DFT results

reaction Ni(CH2CHCH2)(Cp)* → Ni(CH2CHCH2)* + (Cp)* on Al-terminated Ni2Al3(10-11); optB88-vdW//rev-vdW-DF2 (remark: the same calculation in rev-vdW-DF2 missed its lab check; DFT didn't follow the whole path); activation energy (E_a) relative to the adsorbed reactant state: 0.52 eV; saddle-point energy with respect to the gaseous reactant: -0.75 eV